Computed values

the reaction Mo(EtCp)* + O* → Mo(cyclo[C(CHCH3)CHCHCHCH])* + OH* on Mo(110) was studied in harmonic transition-state theory on RPBE//rev-vdW-DF2 (remark: the barrier may be too low, as DFT didn't follow the whole path), where its log10 k_fwd (s⁻¹ per site, unit coverages) at 200 °C equals -2.1, its log10 k_fwd (s⁻¹ per site, unit coverages) at 300 °C equals 0.4, its log10 k_fwd (s⁻¹ per site, unit coverages) at 400 °C equals 2.2 and its common logarithm of the rate constant of the back reaction in s⁻¹ per site, at 300 °C and unit coverages equals 6.9.
a pair of neutral Mn and Cs atoms in vacuum (zero of energy at infinitely separated atoms, lowest electronic state obtained) was studied in scalar-relativistic r2SCAN (remark: not checked against measurements), where its pair interaction energy at an interatomic distance of 2.2 Å equals 1.926 eV, its pair interaction energy at an interatomic distance of 2.4 Å equals 1.064 eV, its pair interaction energy at an interatomic distance of 2.6 Å equals 0.530 eV, its pair interaction energy at an interatomic distance of 2.8 Å equals 0.197 eV, its pair interaction energy at an interatomic distance of 3 Å equals 0.002 eV and its pair interaction energy at an interatomic distance of 3.25 Å equals -0.105 eV.
Within B2GP-PLYP-D3(BJ)//ωB97X-D3(BJ), gaseous SbOBr2 (name: dibromooxoantimony) (remark: not checked against measurements) is found to have an IP_ad (cation rearranges during geometry optimization) of 8.66 eV, a vertical EA of 3.81 eV, an electron affinity E(optimized neutral) − E(optimized anion) of 4.27 eV and a vertical electron detachment energy of the anion of 4.60 eV.
An O atom (neighbours Ga at 1.82 Å (which has 4 O), Zn at 1.98 Å (4 O), Zn at 2.04 Å (4 O), Zn at 2.13 Å (5 O)) in amorphous In-Ga-Zn oxide (In:Ga:Zn = 1:1:4) (defect-free, quenched sample 3) was studied in LAK ΔSCF on r2SCAN geometries (remark: not checked against measurements; a learned potential made the glass), where its O 1s binding energy relative to the average for oxygen in the defect-free film equals 0.18 eV.
Within ωB97M-V//ωB97X-D3(BJ), the gas-phase dissociative ionization e⁻ + MoO2Cl2(NMe3) → MoO2Cl(NMe3) + Cl⁺ + 2 e⁻ (remark: not checked against measurements) is found to have a thermodynamic energy threshold E_thr at 0 K of 16.15 eV.
Ir(C2H4)Cp adsorbed on Ir(111) was studied in RPBE//rev-vdW-DF2 (remark: the same calculation in rev-vdW-DF2 missed its lab check), where its formation energy referenced to solid Ir and gas-phase CH4 and H2 equals 8.68 eV.
Within DFT (r2SCAN), Cu on P's site in MoP (P-6m2) (rich limits set by the pure elements or spontaneous vacancies, ignoring other compounds) (remark: not checked against measurements) is found to have a solution energy of Cu under Mo-rich conditions, relative to bulk Cu of 1.29 eV and a solution energy of Cu under P-rich conditions, relative to bulk Cu of 2.71 eV.
Within r2SCAN + T-matrix and Boltzmann transport, a Be dopant on a Ge site in zinc-blende GeSi (F-43m) (ordered approximant, net defect charge -2 e, e-ph scattering omitted) (remark: this method missed its lab check on dopants that give free carriers; the real, disordered material conducts heat much less well) is found to have a phononic thermal conductivity at 300 K with 1 × 10¹⁷ defects per cubic centimeter of 128 W/(m K), a lattice thermal conductivity at 300 K for a defect concentration of 1 × 10¹⁸ cm⁻³ of 127 W/(m K), a lattice thermal conductivity (LTC) with 1 × 10^19 defects/cm^3 at T = 300 K of 118 W/(m K), a lattice thermal conductivity at 300 K for a defect concentration of 1 × 10²⁰ cm⁻³ of 78.6 W/(m K) and a κ_lat(300 K) at a defect concentration of 1×10²¹ cm⁻³ of 28.8 W/(m K).
one Al atom on free-standing 1L 1H-MoS2 with a 21.8°-misoriented 5-7 tilt boundary with S-S bonds (at its landing site) was studied in r2SCAN+rVV10, where its Al Bader charge equals 1.02 e and its shortest Al–S distance d_min equals 2.55 angstrom.
Within HSE06 on r2SCAN geometries, an O atom (bonded to 3 In; 2.93 Å from the defect) at an O vacancy holding one H (charge +1; as H on metal; the missing O was bonded to 3 In; nearest metals In at 1.8 Å, In at 2.2 Å, In at 2.3 Å, In at 3.2 Å and In at 3.6 Å) in non-crystalline In–Ga–Zn oxide with [In]:[Ga]:[Zn] = 10:1:1 (remark: such values missed their lab check; a learned potential made the glass) is found to have a ¹⁷O quadrupole coupling constant (C_Q) of 6.16 MHz.
Within rev-vdW-DF2//r2SCAN+rVV10, the reaction O-H* + Ru(tmm)(CO)3 → O-Ru(CO)3(tmm·H)* (Ru(tmm)(CO)3 = tricarbonyl(trimethylenemethane)ruthenium) at a full inhibitor layer of trimethoxy(propyl)silane (bound by Si(nPr)(OMe)3 + H* → SiC5H13O2* + CH4O; 2.0 per nm²), less one molecule per cell, on amorphous WO3 slab with a surface OH density of 4.1 per nm², modeling the native oxide on tungsten (lateral cell area: 1.46 nm²) (remark: not checked against measurements; an unconfirmed saddle; one patch of a glass that a learned potential made) is found to have an apparent activation energy relative to the separated reactants of 0.22 eV, a barrier height measured from the adsorbed state of 0.97 eV and a shift of the transition-state energy by the inhibitor, inhibited less uninhibited surface, each at its best site of -0.13 eV.
SiI3N(C(CH3)(NCH3))(CH3) adsorbed on Ru/Si-terminated CsCl-type RuSi(110) was studied in rev-vdW-DF2 (remark: a lower, chelated state may have been missed), where its adsorption-induced change in zero-point energy equals 0.03 eV, its total net Bader charge summed over the adsorbate atoms equals 0.15 e, its work function shift on adsorption at 1 adsorbate per 1.7 nm² equals -1.15 eV and its highest harmonic vibrational frequency of the adsorbate equals 3065 cm^-1.
An O atom (bonded to 1 In and 3 Zn; 2.70 Å from the defect) at an O vacancy (charge +2; the missing O was bonded to 2 In and 2 Zn; nearest metals Zn at 2.1 Å, In at 2.1 Å, In at 2.5 Å, Zn at 2.7 Å and Zn at 3.3 Å) in non-crystalline In–Ga–Zn oxide with [In]:[Ga]:[Zn] = 1:1:2 was studied in DFT (r2SCAN) (remark: not checked against measurements; a learned potential made the glass; without the cell's charged background, about 0.2 eV higher per unit of positive charge; with the core hole its sign may differ), where its O 1s binding energy shift in the initial-state approximation, relative to the O mean in the pristine film equals 0.87 eV and its O 1s binding energy shift in the initial-state approximation, relative to the same atom without the defect equals 0.43 eV.
An O atom (bonded to 3 In; 3.89 Å from the defect) at an O vacancy holding two H (charge +2; as one H on metal and a hydroxyl; the missing O was bonded to 4 In; nearest metals In at 2.1 Å, In at 2.5 Å, In at 2.8 Å, In at 2.9 Å and In at 3.5 Å) in In2O3 in the amorphous phase was studied in DFT (r2SCAN) (remark: not checked against measurements; a learned potential made the glass; without the cell's charged background, about 0.2 eV higher per unit of positive charge; with the core hole its sign may differ), where its O 1s binding energy shift in the initial-state approximation, relative to the O mean in the pristine film equals -0.33 eV and its O 1s binding energy shift in the initial-state approximation, relative to the same atom without the defect equals 0.16 eV.
Within r2SCAN-D4/SMD//B3LYP-D4 with no outer waters, the aqueous equilibrium [LaF4(H2O)3]⁻ + F⁻ ⇌ [LaF5]²⁻ + 3 H2O (remark: the same calculation in ωB97M-V/SMD missed its lab check; the method's mean absolute error on like measurements is 8.8 log units) is found to have a log K for binding at 25 °C of 10.1.
Within rev-vdW-DF2, cyclo-CH2CH2CH2CHCH adsorbed on the Co/Si-terminated CoSi2(110) surface (remark: this method missed its lab check) is found to have an adsorption energy, with more negative values meaning stronger binding of -1.38 eV and a formation energy w.r.t. CH4(g) + H2(g) of 3.43 eV.